{"compound": "a-SiO2 (4.1 OH/nm²)", "system": "reaction O-H* + HfCp2Me2 → O-Hf(C5H5)2Me* + CH4 (HfCp2Me2 = bis(cyclopentadienyl)dimethylhafnium) at a full inhibitor layer of bis(dimethylamino)dimethylsilane (bound by SiMe2(NMe2)2 + H* → SiC4H12N* + C2H7N; 2.1 per nm²), A = 1.45 nm², P = 10 Pa", "method": "transition-state theory on r²SCAN+rVV10", "remark": "not checked against measurements; one patch of a glass that a learned potential made; the slab has a lower form; with estimated vibrations", "log10 of the net rate per site in s⁻¹, ignoring competing reactions (150 °C)": -10.8, "log10 of the net rate per site in s⁻¹, ignoring competing reactions (250 °C)": -9.3, "log10 of the net rate per site in s⁻¹, ignoring competing reactions (350 °C)": -8.2}
{"compound": "β-Si3N4(0001) with 6.0 × 10¹⁴ cm⁻² OH and 6.0 × 10¹⁴ cm⁻² NH", "system": "reaction O-H* + SiMe2(NMe2)2 → O-SiMe2(NMe2)* + HNMe2 (SiMe2(NMe2)2 = bis(dimethylamino)dimethylsilane), A = 1.50 nm², P = 10 Pa", "method": "transition-state theory on ωB97M-V//r²SCAN+rVV10", "remark": "r2SCAN+rVV10 missed its lab check on sticking probabilities; a lower path may exist; the slab has a lower form", "log10 of the net rate per site in s⁻¹, ignoring competing reactions (150 °C)": -1.0, "log10 of the net rate per site in s⁻¹, ignoring competing reactions (250 °C)": -1.4, "log10 of the net rate per site in s⁻¹, ignoring competing reactions (350 °C)": -1.6, "log10 of the net rate per site in s⁻¹, ignoring competing reactions (450 °C)": -1.7}